First-principles data

| Compound | Symmetry | System | Theory | Remark | Initial-state Zr 3d core-level binding energy shift relative to the pristine crystal for an atom 3.4 Å from the defect center [eV] |
|---|---|---|---|---|---|
| ordered Hf0.5Zr0.5O2 | Pc | Ta–La defect pair (Ta_{Hf}–La_{Hf}), polar orthorhombic phase, alternating Hf/Zr (001) layers, charge state 0 | r²SCAN | such values missed their lab check, which had only other elements | -0.21 |